Simulation summary

Crystal, System, Functional, Remark, Result
the reaction Ir(C2H4)2(acac)* → Ir(C2H4)2* + acac* on Ir(211) precovered with 4.4 Al per nm², "1.82 nm² cell, acac: acetylacetonate", harmonic transition-state theory on rev-vdW-DF2, "this method missed its lab check on clean surfaces' barriers; an adsorbed state may be short-lived; the barrier may be far too high, as the path may not begin at the reactant's lowest pose; no saddle was found on the path; may be too fast, as any rise to the separated fragments isn't counted", log₁₀ of the forward rate constant kf (s⁻¹) at 200 °C 10.1; log₁₀ of the forward rate constant kf (s⁻¹) at 300 °C 11.1; log₁₀ of the forward rate constant kf (s⁻¹) at 400 °C 11.8
splitting of Co(CO)₂* into Co(CO)* + CO* on the mixed aluminum/cobalt-terminated CoAl(110) surface, -, harmonic transition-state theory on r2SCAN+rVV10//rev-vdW-DF2, the same calculation in rev-vdW-DF2 missed its lab check on barriers; a ligand is bound by another atom than usual; the energy of spin polarization is rev-vdW-DF2's; the slab's lower magnetic state isn't used, log₁₀ of the forward rate constant kf (s⁻¹) at 200 °C 7.9; log₁₀ of the forward rate constant kf (s⁻¹) at 300 °C 8.8; log₁₀ of the forward rate constant kf (s⁻¹) at 400 °C 9.4
reaction CoCp(CO)2* → Co(CO)2* + (Cp)* on Si-terminated CoSi2(111) precovered with 6.1 I per nm², lateral cell area: 1.49 nm², harmonic transition-state theory on RPBE//rev-vdW-DF2, "the layer rearranges into a higher form than its reference, and a lower one may exist; the search may have missed a lower arrangement of the layer; a lower path may have been missed; only an estimate, as no saddle converged; may be too fast, as any rise to the separated fragments isn't counted; DFT didn't follow the whole path; the reactant is unbound in this method, so this means little", log₁₀ of the forward rate constant kf (s⁻¹) at 200 °C -26.2; log₁₀ of the forward rate constant kf (s⁻¹) at 300 °C -19.6; log₁₀ of the forward rate constant kf (s⁻¹) at 400 °C -15.0
reaction Ru(CH2CHCHCH2)(PhEt)* → Ru(PhEt)* + CH2CHCHCH2* on Ru(10-15) precovered with 5.9 NH per nm², "1.69 nm² cell, PhEt: ethylbenzene", harmonic transition-state theory on rev-vdW-DF2, "this method missed its lab check on clean surfaces' barriers; the layer rearranges into a higher form than its reference, and a lower one may exist; the search may have missed a lower arrangement of the layer; may be too fast, as any rise to the separated fragments isn't counted", log₁₀ of the forward rate constant kf (s⁻¹) at 200 °C 7.9; log₁₀ of the forward rate constant kf (s⁻¹) at 300 °C 8.8; log₁₀ of the forward rate constant kf (s⁻¹) at 400 °C 9.4; decadic logarithm of the reactive sticking coefficient at 300 °C in the absence of blocking by the layer 0.0